tetragonal lanthanum cobalt palladium carbide La₂CoPdC [#123], substitutional Zn impurity at the Pd site (ZnPd), 1 out of 6
functional: r2SCAN-L
remark: doubtful: it includes the strain energy of another functional's geometry
substitution energy E_sub: 0.86 eV